DFT results

Formula & System & Functional & max. harmonic vib. freq. of the guest (frozen host) [cm-1] & Harmonic wavenumber of the guest with the sheet held still (4th highest mode, negative if imaginary) [cm-1] & Harmonic wavenumber of the guest with the sheet held still (5th highest mode, negative if imaginary) [cm-1] & ν‡ along the reaction coordinate (sheet held fixed) [cm-1] \\
\hline
one H2 molecule on free-standing graphene with a 16-atom hole (four rings, fused as in pyrene) whose 10 rim atoms are replaced by O & permeation TS & r2SCAN+rVV10 & 4415 & -125 & -146 & 199 \\